Simulation summary

When Zr4Ti2NbMoSi8 [Cm] (-0.8% strain applied along the [010] axis) is calculated with GGA-PBE, the longest Mo–neighbour distance in the first coordination sphere is 2.796 angstrom and the mean transverse normal strain is 0.252 %.

When a 2D sheet of molybdic oxide (strained +0.5% along both in-plane axes) is calculated with GGA-PBEsol (remark: doubtful), the longest Mo–neighbour distance in the first coordination sphere is 2.136 angstrom.

We ran r²SCAN on NbMoGe2Si2 [Pm] (+0.75% biaxial strain parallel to (001)) and found that its longest Mo–neighbour distance in the first coordination sphere is 2.761 angstrom and its out-of-plane strain normal to (001) is -0.326 %.

When Mo2Re2S5Se3 [Pm] (+1.6% uniaxial strain along [010]) is calculated with PBE+D3(BJ), the longest Mo–neighbour distance in the first coordination sphere is 2.571 angstrom and the mean transverse normal strain is -0.397 %.